Relaxed structures from a DFT study of the reaction Ti(CH3)Cl3* + H* → TiCl3* + CH4* on Al-terminated Al3Ti(110) precovered with 17.1 H per nm²

They can include metastable forms and reference structures, such as a clean host or a free molecule. Learned potentials proposed many of the starting structures, and made any amorphous part.

A slab (Al66H24Ti18), relaxed in rev-vdW-DF2 with the first 48 atoms held:
108
Lattice="10.842 0 0 -2.7105 12.9145 0 0 0 27.5" pbc="T T F"
Al 1.355 2.152 6
Al 4.066 2.152 6
Al 6.776 2.152 6
Al 9.487 2.152 6
Al -1.355 6.457 6
Al 1.355 6.457 6
Al 4.066 6.457 6
Al 6.776 6.457 6
Al -1.355 10.762 6
Al 1.355 10.762 6
Al 4.066 10.762 6
Al 6.776 10.762 6
Al 0 0 7.355
Ti 2.711 0 7.355
Al 5.421 0 7.355
Ti 8.132 0 7.355
Ti 0 4.305 7.355
Al 2.71 4.305 7.355
Ti 5.421 4.305 7.355
Al 8.132 4.305 7.355
Al 0 8.61 7.355
Ti 2.711 8.61 7.355
Al 5.421 8.61 7.355
Ti 8.131 8.61 7.355
Al 1.355 2.152 8.71
Al 4.066 2.152 8.71
Al 6.776 2.152 8.71
Al 9.487 2.152 8.71
Al -1.355 6.457 8.71
Al 1.355 6.457 8.71
Al 4.066 6.457 8.71
Al 6.776 6.457 8.71
Al -1.355 10.762 8.71
Al 1.355 10.762 8.71
Al 4.066 10.762 8.71
Al 6.776 10.762 8.71
Ti 0 0 10.066
Al 2.711 0 10.066
Ti 5.421 0 10.066
Al 8.132 0 10.066
Al 0 4.305 10.066
Ti 2.71 4.305 10.066
Al 5.421 4.305 10.066
Ti 8.132 4.305 10.066
Ti 0 8.61 10.066
Al 2.711 8.61 10.066
Ti 5.421 8.61 10.066
Al 8.131 8.61 10.066
Al 4.029 6.417 11.334
Al 6.765 2.133 11.433
Al 1.345 2.175 11.436
Al 9.463 2.158 11.42
Al 1.347 6.441 11.392
Al 6.768 6.466 11.414
Al 9.459 6.466 11.386
Al -1.346 10.715 11.446
Al 6.776 10.735 11.409
Al 1.357 10.795 11.445
Al 4.052 2.17 11.455
Al 4.059 10.757 11.479
Al 5.368 0.094 12.718
Al -0.016 0.166 12.677
Al 8.095 4.2 12.655
Al 5.348 8.423 12.674
Al -0.005 8.483 12.693
Ti -0.081 4.316 12.8
Ti 5.456 4.348 12.838
Ti 8.102 8.583 12.797
Ti 2.696 8.612 12.938
Ti -0.066 12.883 12.897
Ti 5.406 12.886 12.932
Al 2.686 4.317 12.983
H 9.324 4.879 13.791
H 6.902 4.89 13.916
H 6.655 8.711 13.945
H -1.548 12.259 13.86
Al 1.26 6.368 14.024
Al 4.096 6.379 13.954
H 1.269 9.152 13.994
H 6.88 12.454 13.974
Al 1.298 2.281 14.14
Al 6.699 2.171 14.187
Al 9.452 2.222 14.176
Al 4.03 2.259 14.153
Al -1.349 6.664 14.182
Al -1.496 10.411 14.247
Al 6.722 10.64 14.161
Al 3.993 10.779 14.201
Al 1.246 10.947 14.204
H 8.174 0.921 14.445
H 2.543 0.988 14.429
H -0.095 3.608 14.453
H 5.457 3.61 14.48
Al 6.846 6.64 14.461
H 2.656 7.45 14.498
H 8.606 8.655 14.546
H 3.365 9.208 14.516
H 4.735 12.301 14.522
H 0.464 12.432 14.566
H -0.011 1.59 15.181
H 5.271 1.609 15.243
H 8.051 2.896 15.152
H 5.441 10.2 15.21
H -0.16 10.272 15.303
H 8.02 11.011 15.31
H 2.583 11.25 15.273
H 8.419 6.111 15.381
H 6.185 7.077 15.867
